Within r2SCAN+SOC, the (0001) surface of Ag4In [R-3m] (11.7 Å film) (remark: doubtful) is found to have a N(E) within ~0.2 eV of EF of 0.367 states/eV per atom.